Computed values

r²SCAN gives Co replacing Ti in TiAl3 (titanium trialuminide) (space group I4/mmm, no. 139) (rich limits set by the pure elements or spontaneous vacancies, ignoring other compounds) (remark: not checked against measurements) a solution energy of Co under Ti-rich conditions, relative to bulk Co of 1.53 eV and a solution energy of Co under Al-rich conditions, relative to bulk Co of -0.21 eV.